bare (100) face of TiN, reaction MoCl5 → MoCl4* + Cl* at a full inhibitor layer of iodoethane (bound by EtI → C2H5* + I*; 1.7 per nm²), 1.78 nm² cell, gas at 10 Pa | transition-state theory on r2SCAN+rVV10 (remark: not checked against measurements; its electronic state is in doubt; the inhibitors move aside, over an unknown barrier; with estimated vibrations) | Arrhenius activation energy of the reaction from the adsorbed state (400 °C): 1.03 eV | log10 of the prefactor of the reaction from the adsorbed state in s⁻¹ (400 °C): 13.2 | log10 of the rate constant of the reaction from the adsorbed state in s⁻¹ (400 °C): 5.5 | log10 of the reverse rate constant in s⁻¹ (400 °C): 6.5 | log10 of the forward rate per site in s⁻¹, ignoring the reverse reaction (400 °C): 4.1
methylated amorphous SiO2 (a model of SiOCH), with 2.8 Si-CH3 and 1.4 OH per nm², carrying the product of O-H* + Ru(acac)2(CO)2 → O-Ru(acac)(CO)2* + Hacac, reaction Ru(acac)(CO)2* + H2 → RuH(CO)2* + Hacac, 1.45 nm² cell, gas at 10 Pa | transition-state theory on r2SCAN+rVV10 (remark: not checked against measurements; one patch of a glass that a learned potential made; the slab may have a lower form) | Arrhenius activation energy of the reaction from the adsorbed state (250 °C): 0.79 eV | log10 of the prefactor of the reaction from the adsorbed state in s⁻¹ (250 °C): 12.6 | log10 of the rate constant of the reaction from the adsorbed state in s⁻¹ (250 °C): 5.0 | log10 of the reverse rate constant in s⁻¹ (250 °C): 3.2 | Arrhenius activation energy of desorption of the gaseous product (250 °C): 1.38 eV | log10 of the prefactor of desorption of the gaseous product in s⁻¹ (250 °C): 18.0
model native oxide of W: a-WO3, 4.1 OH nm⁻², reaction C2H5O* + H2 → EtOH + H* at a full inhibitor layer of ethanol (bound by EtOH + OH* → C2H5O* + H2O; 3.4 per nm²), 1.46 nm² cell, gas at 10 Pa | transition-state theory on optB88-vdW//r2SCAN+rVV10 (remark: r2SCAN+rVV10 missed its lab check on layers' densities and losses; one patch of a glass that a learned potential made) | Arrhenius activation energy of the reaction from the adsorbed state (250 °C): 2.06 eV | log10 of the rate constant of the reaction from the adsorbed state in s⁻¹ (250 °C): -9.6 | log10 of the reverse rate constant in s⁻¹ (250 °C): 6.1 | log10 of the reaction probability per collision (250 °C): -21.8
a-HfO2 with a surface OH coverage of 6.7 per nm², reaction [C8H17S]* + HfCp(NMe2)3 → NMe2* + [C8H17S]Hf(C5H5)(NMe2)2 (HfCp(NMe2)3 = (cyclopentadienyl)tris(dimethylamido)hafnium) at a full inhibitor layer of 1-octanethiol (bound by OctSH + OH* → C8H17S* + H2O; 4.2 per nm²), 1.19 nm² cell, gas at 10 Pa | transition-state theory on HSE06-D3(BJ)//r2SCAN+rVV10 (remark: not checked against measurements; from a constrained structure, not a true saddle; one patch of a glass that a learned potential made; with estimated vibrations) | Arrhenius activation energy of the reaction from the adsorbed state (250 °C): 4.24 eV | log10 of the rate constant of the reaction from the adsorbed state in s⁻¹ (250 °C): -32.7 | log10 of the reaction probability per collision (250 °C): -46.5
β-Si3N4(0001) with 6.0 OH and 6.0 NH per nm², carrying the product of Ru(chd)(CO)3 → Ru(chd)(CO)2* + CO, reaction Ru(chd)(CO)2* + H2 → Ru(chd)(CO)2(H2) (which leaves the surface), 1.50 nm² cell, gas at 10 Pa | transition-state theory on r2SCAN+rVV10 (remark: not checked against measurements; the reference surface relaxed to a lower form; the slab has a lower form) | Arrhenius activation energy of the reaction from the adsorbed state (250 °C): 0.42 eV | log10 of the prefactor of the reaction from the adsorbed state in s⁻¹ (250 °C): 12.3 | log10 of the rate constant of the reaction from the adsorbed state in s⁻¹ (250 °C): 8.3 | log10 of the reverse rate constant in s⁻¹ (250 °C): 8.2 | Arrhenius activation energy of desorption of the gaseous product (250 °C): 0.50 eV | log10 of the prefactor of desorption of the gaseous product in s⁻¹ (250 °C): 17.7
Si(100)-(2×1), with one H on each dimer atom, carrying the product of Si-H* + MoO2Cl2 → Si-MoO2Cl* + HCl (with one of its O inserted into a bond of the surface), reaction MoOCl(μ-O)* + H2 → MoHCl(OH)(μ-O)*, 1.18 nm² cell, gas at 10 Pa | transition-state theory on r2SCAN+rVV10 (remark: not checked against measurements; a barrierless path may exist; a spin crossing wasn't calculated; its electronic state is in doubt; the path was followed in a higher electronic state; the precursor's own reaction is doubtful) | Arrhenius activation energy of the reaction from the adsorbed state (250 °C): 1.07 eV | log10 of the prefactor of the reaction from the adsorbed state in s⁻¹ (250 °C): 13.2 | log10 of the rate constant of the reaction from the adsorbed state in s⁻¹ (250 °C): 2.8
Si0.5Ge0.5(100) whose mixed Si-Ge dimers bear OH on Si and H on Ge, on alternating sides of the row, reaction Ru(tmm)(CO)3 → Ru(tmm)(CO)2* + CO (Ru(tmm)(CO)3 = tricarbonyl(trimethylenemethane)ruthenium) at a full inhibitor layer of (dimethylamino)trimethylsilane (bound by SiMe3(NMe2) + H* → SiC3H9* + C2H7N; 3.3 per nm²), less one molecule per cell,, 1.22 nm² cell, gas at 10 Pa | transition-state theory on rev-vdW-DF2//r2SCAN+rVV10 (remark: not checked against measurements; a spectator ligand has slipped on or left its metal; from a constrained structure, not a true saddle; one random arrangement of the alloy; the constraint may raise the top; the true top may be higher; with estimated vibrations) | Arrhenius activation energy of the reaction from the adsorbed state (250 °C): 2.04 eV | log10 of the rate constant of the reaction from the adsorbed state in s⁻¹ (250 °C): -7.6 | log10 of the reaction probability per collision (250 °C): -21.9
clean distorted cubic-phase TaN(100), reaction MoCl5 → MoCl4* + Cl* at a full inhibitor layer of (dimethylamino)trimethylsilane (bound by SiMe3(NMe2) → SiC5H14N* + ½ H2; 1.9 per nm²), less one molecule per cell,, 1.54 nm² cell, gas at 10 Pa | transition-state theory on r2SCAN+rVV10 (remark: not checked against measurements; its electronic state is in doubt; the ideal slab's distortion is peculiar to this cell; with estimated vibrations) | Arrhenius activation energy of the reaction from the adsorbed state (400 °C): 0.79 eV | log10 of the prefactor of the reaction from the adsorbed state in s⁻¹ (400 °C): 13.2 | log10 of the rate constant of the reaction from the adsorbed state in s⁻¹ (400 °C): 7.3 | log10 of the reverse rate constant in s⁻¹ (400 °C): 6.3 | log10 of the forward rate per site in s⁻¹, ignoring the reverse reaction (400 °C): 4.1
Cu (111), bare, reaction C8H18O3P* + H2O → OctPO3H2 + OH* at a full inhibitor layer of octylphosphonic acid (bound by OctPO3H2 → PC8H18O3* + ½ H2; 5.4 per nm²), 1.48 nm² cell, gas at 10 Pa | transition-state theory on r2SCAN+rVV10 (remark: this method missed its lab check on layers' densities and losses; a higher saddle may lie on the way; an unconfirmed saddle; includes a rearrangement of the surface; other bonds change too; with estimated vibrations) | Arrhenius activation energy of the reaction from the adsorbed state (250 °C): 0.55 eV | log10 of the prefactor of the reaction from the adsorbed state in s⁻¹ (250 °C): 12.5 | log10 of the rate constant of the reaction from the adsorbed state in s⁻¹ (250 °C): 7.2
W (110), bare, reaction Ru(tmm)(CO)3 → Ru(tmm)(CO)2* + CO* (Ru(tmm)(CO)3 = tricarbonyl(trimethylenemethane)ruthenium) at a full inhibitor layer of aniline (bound by aniline → C6H6N* + ½ H2; 2.7 per nm²), 1.48 nm² cell, gas at 10 Pa | transition-state theory on rev-vdW-DF2//r2SCAN+rVV10 (remark: not checked against measurements; with estimated vibrations) | Arrhenius activation energy of the reaction from the adsorbed state (250 °C): 0.29 eV | log10 of the rate constant of the reaction from the adsorbed state in s⁻¹ (250 °C): 7.7 | log10 of the reverse rate constant in s⁻¹ (250 °C): 4.1 | log10 of the forward rate per site in s⁻¹, ignoring the reverse reaction (250 °C): -1.0
Ge(100)-(2×1), with one H on each dimer atom, reaction Ge-H* + SiHCl3 → Ge-Cl* + SiH2Cl2, 1.28 nm² cell, gas at 10 Pa | transition-state theory on r2SCAN+rVV10 (remark: this method missed its lab check on sticking probabilities) | Arrhenius activation energy of the reaction from the adsorbed state (250 °C): 1.40 eV | log10 of the prefactor of the reaction from the adsorbed state in s⁻¹ (250 °C): 12.5 | log10 of the rate constant of the reaction from the adsorbed state in s⁻¹ (250 °C): -1.0 | log10 of the reverse rate constant in s⁻¹ (250 °C): 0.7 | log10 of the reaction probability per collision (250 °C): -15.1
amorphous Al2O3 with 7.2 OH per nm², carrying the product of O-H* + RuCp2 → O-Ru(C5H5)* + CpH, reaction Ru(C5H5)* + H2 → RuH(C5H5)* + H* (with that H on an atom that held the fragment), 1.11 nm² cell, gas at 10 Pa | transition-state theory on HSE06-D3(BJ)//r2SCAN+rVV10 (remark: not checked against measurements; a bond of the adsorbed molecule is much longer than in the gas; one patch of a glass that a learned potential made; the slab has a lower form) | Arrhenius activation energy of the reaction from the adsorbed state (250 °C): 0.94 eV | log10 of the rate constant of the reaction from the adsorbed state in s⁻¹ (250 °C): 4.1 | log10 of the forward rate per site in s⁻¹, ignoring the reverse reaction (250 °C): -5.5
a-TiO2 with a surface OH coverage of 4.1 per nm², reaction Ru(acac)2(CO)2 → Ru(acac)(CO)2* + acac* (Ru(acac)2(CO)2 = bis(acetylacetonato)dicarbonylruthenium), 1.46 nm² cell, gas at 10 Pa | transition-state theory on optB88-vdW//r2SCAN+rVV10 (remark: r2SCAN+rVV10 missed its lab check on sticking probabilities; a lower, reacted state exists; one patch of a glass that a learned potential made; the saddle may be that of another motion) | Arrhenius activation energy of the reaction from the adsorbed state (250 °C): 0.62 eV | log10 of the rate constant of the reaction from the adsorbed state in s⁻¹ (250 °C): 7.2 | log10 of the reverse rate constant in s⁻¹ (250 °C): 10.9 | log10 of the forward rate per site in s⁻¹, ignoring the reverse reaction (250 °C): 3.7
hydroxylated wurtzite ZnO(0001), with 5.6 bridging OH per nm², reaction Hf(NMe2)4 → Hf(NMe2)3* + NMe2* (Hf(NMe2)4 = tetrakis(dimethylamido)hafnium) at a full inhibitor layer of (dimethylamino)trimethylsilane (bound by SiMe3(NMe2) + H* → SiC3H9* + C2H7N; 2.8 per nm²), 1.44 nm² cell, gas at 10 Pa | transition-state theory on r2SCAN+rVV10 (remark: not checked against measurements; an unconfirmed saddle; the polar slab has an unscreened field; with estimated vibrations) | Arrhenius activation energy of the reaction from the adsorbed state (250 °C): 2.27 eV | log10 of the prefactor of the reaction from the adsorbed state in s⁻¹ (250 °C): 7.7 | log10 of the rate constant of the reaction from the adsorbed state in s⁻¹ (250 °C): -14.1 | log10 of the forward rate per site in s⁻¹, ignoring the reverse reaction (250 °C): -24.9
Mo (110), bare, reaction MoCl5 → MoCl4* + Cl* at a full inhibitor layer of butyltrihydroxysilane (bound by Si(nBu)(OH)3 → SiC4H11O3* + ½ H2; 5.2 per nm²), less one molecule per cell,, 1.54 nm² cell, gas at 10 Pa | transition-state theory on rev-vdW-DF2//r2SCAN+rVV10 (remark: not checked against measurements; each molecule is taken to wait as the bound ion; from a constrained structure, not a true saddle; the adsorbed precursor is ionized, so this holds only at about one per cell; the reference layer relaxed to a lower form; the top is only an upper limit; the top may be a constrained point on the way into the layer; with estimated vibrations) | Arrhenius activation energy of the reaction from the adsorbed state (400 °C): 1.46 eV | log10 of the rate constant of the reaction from the adsorbed state in s⁻¹ (400 °C): 1.0 | log10 of the forward rate per site in s⁻¹, ignoring the reverse reaction (400 °C): -1.8
Co (0001), bare, reaction Hf(OiPr)4 → C12H27HfO4* + H* (by C-H scission; Hf(OiPr)4 = tetraisopropoxohafnium), 1.47 nm² cell, gas at 10 Pa | transition-state theory on r2SCAN+rVV10 (remark: this method missed its lab check on sticking probabilities; with estimated vibrations) | Arrhenius activation energy of the reaction from the adsorbed state (250 °C): 0.82 eV | log10 of the prefactor of the reaction from the adsorbed state in s⁻¹ (250 °C): 13.3 | log10 of the rate constant of the reaction from the adsorbed state in s⁻¹ (250 °C): 5.4 | log10 of the reverse rate constant in s⁻¹ (250 °C): 7.9 | log10 of the reaction probability per collision (250 °C): 0.0
(0001) facet of hexagonal La2O3 bearing 10.0 hydroxyl (OH) groups per square nanometer, reaction O-H* + Ru(EtCp)2 → O-Ru(EtCp)* + EtCpH (Ru(EtCp)2 = bis(ethylcyclopentadienyl)ruthenium), 1.20 nm² cell, gas at 10 Pa | transition-state theory on ωB97M-V//r2SCAN+rVV10 (remark: r2SCAN+rVV10 missed its lab check on sticking probabilities; the slab has a lower form; the surface has many forms, and lower ones may exist) | Arrhenius activation energy of the reaction from the adsorbed state (250 °C): 2.71 eV | log10 of the rate constant of the reaction from the adsorbed state in s⁻¹ (250 °C): -13.9 | log10 of the reverse rate constant in s⁻¹ (250 °C): 9.3 | log10 of the reaction probability per collision (250 °C): -22.7
Ru (0001), bare, reaction Ta(NtBu)(NMe2)3 → C10H26N4Ta* + H* (by C-H scission; Ta(NtBu)(NMe2)3 = (tert-butylimido)tris(dimethylamido)tantalum) at a full inhibitor layer of (dimethylamino)trimethylsilane (bound by SiMe3(NMe2) → SiC5H14N* + ½ H2; 1.9 per nm²), 1.57 nm² cell, gas at 10 Pa | transition-state theory on r2SCAN+rVV10 (remark: not checked against measurements; an unconfirmed saddle; the inhibitors move aside, over an unknown barrier; with estimated vibrations) | Arrhenius activation energy of the reaction from the adsorbed state (250 °C): 1.17 eV | log10 of the rate constant of the reaction from the adsorbed state in s⁻¹ (250 °C): -2.4
unpassivated (010)-oriented NiSi (Pnma axes, with b the smallest lattice constant), reaction Ru(EtCp)2 → Ru(EtCp)* + EtCp* (Ru(EtCp)2 = bis(ethylcyclopentadienyl)ruthenium) at a full inhibitor layer of aniline (bound by aniline → C6H6N* + H*; 2.7 per nm²), less one molecule per cell,, 1.13 nm² cell, gas at 10 Pa | transition-state theory on rev-vdW-DF2//r2SCAN+rVV10 (remark: not checked against measurements; crowded by its periodic images; from a constrained structure, not a true saddle; the slab has a lower form; with estimated vibrations) | Arrhenius activation energy of the reaction from the adsorbed state (250 °C): 1.34 eV | log10 of the rate constant of the reaction from the adsorbed state in s⁻¹ (250 °C): 0.2
hydroxylated monoclinic ZrO2(-111), with 4.5 bridging OH per nm², carrying the product of O-H* + RuCpEt(CO)2 → O-RuEt(CO)2* + CpH, reaction RuEt(CO)2* + H2 → RuH(CO)2* + C2H6, 1.33 nm² cell, gas at 10 Pa | transition-state theory on ωB97M-V//r2SCAN+rVV10 (remark: not checked against measurements; a higher saddle may lie on the way; the reference surface relaxed to a lower form) | Arrhenius activation energy of the reaction from the adsorbed state (250 °C): 0.53 eV | log10 of the rate constant of the reaction from the adsorbed state in s⁻¹ (250 °C): 4.5 | log10 of the reverse rate constant in s⁻¹ (250 °C): -1.2 | log10 of the reaction probability per collision (250 °C): -8.0